DFT results

CoSi2 (110) on top of Ta3N5 (001)
functional: r²SCAN+rVV10
remark: this method failed a lab check: work of separation
separation work: 1.96 J/m^2

NbTe4 (111) on top of In6WO12 (0001)
functional: r²SCAN+rVV10
remark: this method failed a lab check: work of separation
separation work: 0.47 J/m^2

P-6m2 NbN(10-11) on Cmcm HfTe5(010)
functional: r²SCAN+rVV10
separation work: 1.61 J/m^2
shortest distance across the interface: 2.70 Å
ΔΦ (NbN relative to HfTe5): -1.15 eV

SnF4 (001) on top of Ag2SiS3 (001)
functional: r²SCAN+rVV10
separation work: 0.18 J/m^2
shortest distance across the interface: 2.67 Å
interface dipole Δ: 1.37 eV

Pd(111) on Ti-ended Ti2AlN(0001) (211 MAX structure)
functional: r²SCAN+rVV10
remark: this method failed its lab check
ideal work of separation (W_sep): 5.72 J/m^2
adhesion work (no more than twice the surface energy of the metal): 3.78 J/m^2
θ_c: 0 deg

W (110)/ZrO2 (−111) (baddeleyite structure)
functional: r²SCAN+rVV10
remark: this method failed a lab check: a work of adhesion's change between two substrates
ideal work of separation (W_sep): 1.82 J/m^2
adhesion work (no more than twice the surface energy of the metal): 1.82 J/m^2
θ_c: 122 deg

LiCl (100) on top of KMgF3 (100)
functional: r²SCAN+rVV10
separation work: 0.32 J/m^2
shortest distance across the interface: 1.94 Å
interface dipole Δ: 0.51 eV

GdSb (100) on top of GeS (100)
functional: r²SCAN+rVV10
remark: this method failed a lab check: work of separation
separation work: 0.62 J/m^2

La2Zr2O7 (110) on top of cubic CdSe (110)
functional: r²SCAN+rVV10
separation work: 0.46 J/m^2
shortest distance across the interface: 2.17 Å
interface dipole Δ: -1.00 eV

P-6m2 WC(11-20) on Cmc21 Si2N2O(100)
functional: r²SCAN+rVV10
remark: this method failed a lab check: work of separation
separation work: 2.84 J/m^2

TiO (201) on top of CoGa (110)
functional: r²SCAN+rVV10
separation work: 2.49 J/m^2
shortest distance across the interface: 1.92 Å
ΔΦ (TiO relative to CoGa): -1.98 eV

Nb3Pt (110) on top of PbS (110)
functional: r²SCAN+rVV10
remark: this method failed a lab check: work of separation
separation work: 2.75 J/m^2

MoC (10-10) on top of LaRh2 (111)
functional: r²SCAN+rVV10
separation work: 3.70 J/m^2
shortest distance across the interface: 2.03 Å
ΔΦ (MoC relative to LaRh2): 2.58 eV

HfSiS (001) on top of BaS3 (001)
functional: r²SCAN+rVV10
remark: this method failed a lab check: work of separation
separation work: 0.23 J/m^2

P-3m1 SnSe2(0001) on Fm-3m Rb2PtCl6(111)
functional: r²SCAN+rVV10
separation work: 0.23 J/m^2
shortest distance across the interface: 3.46 Å
interface dipole Δ: 0.22 eV

AlAs (100) on top of Cu2CdGeSe4 (001)
functional: r²SCAN+rVV10
separation work: 1.40 J/m^2
shortest distance across the interface: 2.35 Å
interface dipole Δ: 1.21 eV

AgGaS2 (110) on top of CdSiAs2 (110)
functional: r²SCAN+rVV10
separation work: 0.71 J/m^2
minimum film–substrate interatomic distance: 2.21 Å
interface dipole Δ: 0.31 eV

In2O3 (110) on top of B (11-20)
functional: r²SCAN+rVV10
separation work: 3.15 J/m^2
shortest distance across the interface: 1.40 Å
interface dipole Δ: 0.19 eV

Re (0001) on top of ZrN (100)
functional: r²SCAN+rVV10
separation work: 3.05 J/m^2
shortest distance across the interface: 2.16 Å
ΔΦ (Re relative to ZrN): 3.04 eV

VNi3 (112) on top of cubic GeTe (111)
functional: r²SCAN+rVV10
remark: this method failed a lab check: work of separation
separation work: 2.17 J/m^2

PtSi (100) on top of SnSe (010) (Cmcm)
functional: r²SCAN+rVV10
remark: this method failed a lab check: work of separation
separation work: 1.05 J/m^2

GaS (0001) on top of ScN (100)
functional: r²SCAN+rVV10
separation work: 0.46 J/m^2
shortest distance across the interface: 2.95 Å
interface dipole Δ: 0.09 eV

Ta (110) on top of CuGaS2 (101)
functional: r²SCAN+rVV10
remark: this method failed a lab check: work of separation
separation work: 2.89 J/m^2

MgAs4 (100) on top of Ga2AsP (112) [zincblende (110)]
functional: r²SCAN+rVV10
separation work: 0.80 J/m^2
shortest distance across the interface: 2.41 Å
interface dipole Δ: -0.18 eV

AlP (110) on top of Sr3Sn2O7 (100)
functional: r²SCAN+rVV10
separation work: 0.83 J/m^2
shortest distance across the interface: 1.83 Å
interface dipole Δ: 3.38 eV

InGaSb2 (112) [zincblende (110)] on top of t-HfO2 (100)
functional: r²SCAN+rVV10
separation work: 0.84 J/m^2
shortest distance across the interface: 1.82 Å
interface dipole Δ: 1.31 eV

BeO (0001)A on top of WS2 (0001)
functional: r²SCAN+rVV10
separation work: 0.37 J/m^2
shortest distance across the interface: 2.94 Å
interface dipole Δ: 0.08 eV

Bi2Se3O10 (100) on top of PbS (111)
functional: r²SCAN+rVV10
separation work: 0.24 J/m^2
shortest distance across the interface: 2.98 Å
interface dipole Δ: 0.64 eV

HfW2 (100) on top of Cd2GeAs4 (001)
functional: r²SCAN+rVV10
remark: this method failed a lab check: work of separation
separation work: 3.37 J/m^2

Ni3Ge (111) on top of Hf3AlN (010)
functional: r²SCAN+rVV10
separation work: 4.39 J/m^2
shortest distance across the interface: 2.44 Å
ΔΦ (Ni3Ge relative to Hf3AlN): 0.72 eV

Ba2ZrO4 (001) on top of Sr3As4 (110)
functional: r²SCAN+rVV10
separation work: 0.66 J/m^2
shortest distance across the interface: 2.44 Å
interface dipole Δ: -1.51 eV

PrCd (111) on top of Nb2O5 (100)
functional: r²SCAN+rVV10
remark: this method failed a lab check: work of separation
separation work: 1.90 J/m^2